orthorhombic SnGePt2O8 (Immm) / HISS (remark: doubtful: the cell and its end members may not have kept one structure) / energy of mixing from SnPtO4 and GePtO4 in the Cmmm structure 15.69 meV/atom